Calculated properties

At the DFT (r2SCAN) level, a Zn atom (bonded to 4 O; 3.22 Å from the defect) at an O vacancy with one H 3.9 Å away (charge -1; as H on metal; the missing O was bonded to 1 In and 3 Zn; the metals nearest to the vacant site are In at 1.7 Å, Zn at 1.8 Å, In at 2.4 Å, In at 2.5 Å and Zn at 3.2 Å) in amorphous oxide of In and Zn in the atomic ratio 1:2 (remark: such values missed their lab check; a learned potential made the glass; it may ionize in a larger cell; metals trap two of the electrons, and in HSE06 such forms are almost never as stable as charge +1; includes a lasting rearrangement of the glass) shows a QCC C_Q for Zn-67 of 17.2 MHz and a η (EFG) of 0.22. According to HSE06 on r2SCAN geometries, a Zn atom (bonded to 3 O and 1 H; to 4 O without the defect; 1.94 Å from the defect) at an O vacancy holding one H (charge +1; as H on metal; the missing O was bonded to 1 Ga and 2 Zn; nearest metals Ga at 1.8 Å, Zn at 1.9 Å, Zn at 2.4 Å, Zn at 3.3 Å and Zn at 3.4 Å) in amorphous oxide of Ga and Zn in the atomic ratio 1:2 (remark: such values missed their lab check; a learned potential made the glass) has a QCC C_Q for Zn-67 of -28.1 MHz. According to HSE06 on r2SCAN geometries, a Zn atom (bonded to 4 O; 3.21 Å from the defect) at an O vacancy holding one H (charge -1; as H on metal; the missing O was bonded to 1 In, 1 Ga and 1 Zn; nearest metals In at 1.7 Å, Ga at 1.8 Å, Ga at 2.7 Å, Ga at 3.1 Å and In at 3.7 Å) in In-Ga-Zn oxide (amorphous, 3:2:1 metal atomic ratio) (remark: such values missed their lab check; a learned potential made the glass; metals trap two of the electrons, and in HSE06 such forms are almost never as stable as charge +1; includes a lasting rearrangement of the glass) has a QCC C_Q for Zn-67 of 17.5 MHz. At the HSE06 on r2SCAN geometries level, a Zn atom (bonded to 4 O at 1.96 to 2.06 Å) in amorphous oxide of Ga and Zn in the atomic ratio 2:1 (quenched, defect-free, sample ID 7) (remark: such values missed their lab check; a learned potential made the glass) shows a QCC C_Q for Zn-67 of 14.4 MHz. According to LAK on r2SCAN geometries, a Zn atom (bonded to 4 O; 2.98 Å from the defect) at interstitial H (charge -1; as H on metal; nearest metals Ga at 1.6 Å, Zn at 2.1 Å, Ga at 2.9 Å, Zn at 3.0 Å and Zn at 3.3 Å) in amorphous oxide of Ga and Zn in the atomic ratio 1:1 (remark: such values missed their lab check; a learned potential made the glass; usually not the lowest form at this charge) has a QCC C_Q for Zn-67 of 16.7 MHz. According to HSE06 on r2SCAN geometries, a Zn atom (bonded to 4 O at 1.94 to 2.03 Å) (the lower in coupling of 2 such) in amorphous oxide of Ga and Zn in the atomic ratio 1:5 (quenched, defect-free, sample ID 7) (remark: such values missed their lab check; a learned potential made the glass) has a QCC C_Q for Zn-67 of 16.4 MHz. At the DFT (r2SCAN) level, a Zn atom (bonded to 4 O; 2.52 Å from the defect) at interstitial H (charge -1; as a hydroxyl; nearest metals Zn at 2.5 Å, Ga at 2.5 Å, Zn at 2.6 Å, Ga at 2.7 Å and Zn at 2.8 Å) in In-Ga-Zn oxide (amorphous, 1:1:2 metal atomic ratio) (remark: such values missed their lab check; a learned potential made the glass; metals trap two of the electrons, and in HSE06 such forms are almost never as stable as charge +1; includes a lasting rearrangement of the glass) shows a QCC C_Q for Zn-67 of 12.1 MHz and a η (EFG) of 0.49. At the HSE06 on r2SCAN geometries level, a Zn atom (bonded to 5 O; to 4 O without the defect; 3.89 Å from the defect) at an O vacancy holding two H (charge 0; as two H on metals; the missing O was bonded to 1 Ga and 3 Zn; nearest metals Ga at 1.6 Å, Zn at 2.1 Å, Zn at 2.2 Å, Zn at 2.7 Å and Zn at 3.4 Å) in In-Ga-Zn oxide (amorphous, 1:3:6 metal atomic ratio) (remark: such values missed their lab check; a learned potential made the glass) shows a QCC C_Q for Zn-67 of -10.8 MHz. According to HSE06 on r2SCAN geometries, a Zn atom (neighbours O at 1.89, 1.93, 1.99 and 2.07 Å; nearest metal Zn at 2.82 Å; 2.58 Å from the defect) at interstitial H (charge +1; as a hydroxyl; nearest metals Zn at 2.3 Å, Zn at 2.3 Å, Zn at 2.6 Å, Zn at 2.9 Å and In at 3.0 Å) in amorphous oxide of In and Zn in the atomic ratio 1:1 (remark: such values missed their lab check; a learned potential made the glass) has a QCC C_Q for Zn-67 of 23.4 MHz and a η (EFG) of 0.89. At the HSE06 on r2SCAN geometries level, a Zn atom (bonded to 4 O; 3.77 Å from the defect) at an O vacancy with one H 2.2 Å away (charge -1; as H on metal; the missing O was bonded to 4 Zn; the metals nearest to the vacant site are Zn at 1.6 Å, Zn at 1.6 Å, Zn at 1.9 Å, Zn at 2.3 Å and Zn at 3.4 Å) in amorphous oxide of In and Zn in the atomic ratio 1:5 (remark: such values missed their lab check; a learned potential made the glass; it may ionize in a larger cell; metals trap two of the electrons, and in HSE06 such forms are almost never as stable as charge +1; the sign means little, as η is near 1) shows a QCC C_Q for Zn-67 of -25.6 MHz. According to LAK on r2SCAN geometries, a Zn atom (bonded to 5 O; 2.41 Å from the defect) at interstitial H (charge -1; as a hydroxyl; nearest metals Zn at 2.4 Å, Ga at 2.4 Å, In at 2.6 Å, In at 2.8 Å and Zn at 3.0 Å) in In-Ga-Zn oxide (amorphous, 2:1:3 metal atomic ratio) (remark: such values missed their lab check; a learned potential made the glass; metals trap two of the electrons, and in HSE06 such forms are almost never as stable as charge +1; the sign means little, as η is near 1) has a QCC C_Q for Zn-67 of -25.3 MHz. At the DFT (r2SCAN) level, a Zn atom (bonded to 4 O; 3.51 Å from the defect) at interstitial H (charge -1; as H on metal; nearest metals Ga at 1.6 Å, Ga at 2.3 Å, Ga at 2.6 Å, Ga at 3.0 Å and Ga at 3.2 Å) in amorphous oxide of Ga and Zn in the atomic ratio 5:1 (remark: such values missed their lab check; a learned potential made the glass; usually not the lowest form at this charge) shows a QCC C_Q for Zn-67 of -5.2 MHz and a η (EFG) of 0.88. At the DFT (r2SCAN) level, a Zn atom (bonded to 4 O; 2.62 Å from the defect) at interstitial H (charge -1; as a hydroxyl; nearest metals Zn at 2.6 Å, In at 2.7 Å, In at 3.0 Å, In at 3.1 Å and In at 3.1 Å) in amorphous In-Ga-Zn oxide (In:Ga:Zn = 2:1:1) (remark: such values missed their lab check; a learned potential made the glass; metals trap two of the electrons, and in HSE06 such forms are almost never as stable as charge +1; includes a lasting rearrangement of the glass) shows a QCC C_Q for Zn-67 of 18.3 MHz and a η (EFG) of 0.79. At the DFT (r2SCAN) level, a Zn atom (bonded to 5 O; 3.22 Å from the defect) at interstitial H (charge -1; as H on metal; nearest metals Ga at 1.5 Å, Ga at 2.6 Å, Ga at 2.6 Å, In at 2.9 Å and Zn at 3.2 Å) in In-Ga-Zn oxide (amorphous, 1:4:1 metal atomic ratio) (remark: such values missed their lab check; a learned potential made the glass; usually not the lowest form at this charge; includes a lasting rearrangement of the glass) shows a QCC C_Q for Zn-67 of 23.4 MHz and a η (EFG) of 0.08. According to HSE06 on r2SCAN geometries, a Zn atom (with a share of the trapped electrons; neighbours O at 1.95, 2.00 and 2.27 Å; nearest metal Ga at 2.35 Å; 2.57 Å from the defect) at interstitial H (charge -1; as a hydroxyl; nearest metals Zn at 2.6 Å, In at 2.7 Å, Ga at 3.4 Å, Ga at 3.5 Å and Zn at 3.6 Å) in low-density amorphous InGaZnO4 (5.24 g/cm³) (remark: such values missed their lab check; a learned potential made the glass; metals trap two of the electrons, and in HSE06 such forms are almost never as stable as charge +1; includes a lasting rearrangement of the glass) has a QCC C_Q for Zn-67 of -31.1 MHz and a η (EFG) of 0.85. According to LAK on r2SCAN geometries, a Zn atom (bonded to 3 O; to 4 O without the defect; 2.92 Å from the defect) at an O vacancy (charge 0; the missing O was bonded to 2 Ga and 1 Zn; nearest metals Ga at 0.9 Å, Ga at 2.0 Å, Zn at 2.2 Å, Zn at 2.9 Å and Ga at 3.2 Å) in In-Ga-Zn oxide (amorphous, 2:3:1 metal atomic ratio) (remark: such values missed their lab check; a learned potential made the glass; includes a lasting rearrangement of the glass) has a QCC C_Q for Zn-67 of 47.3 MHz.